compound & symmetry & method & average electron effective mass [mₑ] \\
\hline
GeO2 & I-4m2 & PBE & 0.54 \\